{"compound": "O6SSn3", "space_group": "P21/m, monoclinic", "method": "HSE06@PBE", "calculated band gap [eV]": 3.12}
{"compound": "C5NbSi4", "space_group": "I-4m2, tetragonal", "method": "GGA-PBEsol", "volume [Å³/atom]": 11.1}
{"compound": "NbO8Ti2Zr", "space_group": "C222, orthorhombic", "method": "PET-OMat-S (machine-learned potential)", "volume [Å³/atom]": 13.0}
{"compound": "B2 ScRu", "space_group": "Pm-3m", "system": "+0.75% biaxial strain in the (001) plane", "method": "GGA-PBEsol", "density of states within about 0.2 eV of the Fermi level [states/eV per atom]": 0.936, "mean Fermi velocity [10⁵ m/s]": 5.085, "energy relative to the unstrained cell [meV/atom]": 1.524, "mean in-plane stress, positive in tension [GPa]": 2.153}